{"compound": "Ruddlesden-Popper Sr₂ZrO₄", "space_group": "No. 139", "method": "r2SCAN", "density [g/cm³]": 5.07, "energy above competing phases [meV/atom]": 34, "cohesive energy [eV/atom]": 6.33}
{"compound": "MgRuRhIrGeSi", "space_group": "No. 62", "method": "r2SCAN", "density [g/cm³]": 10.05, "energy above competing phases [meV/atom]": 79, "cohesive energy [eV/atom]": 5.37, "states at Fermi level [per eV per atom]": 0.40}
{"compound": "K₂Pt₂V₂OS₇", "space_group": "No. 31", "method": "r²SCAN+rVV10", "density [g/cm³]": 3.97, "energy above competing phases [meV/atom]": 93, "cohesive energy [eV/atom]": 4.54}
{"compound": "CaY₁₅NiIn₁₅O₄₈", "space_group": "No. 1", "method": "HSE06", "density [g/cm³]": 6.39, "energy above competing phases [meV/atom]": 70}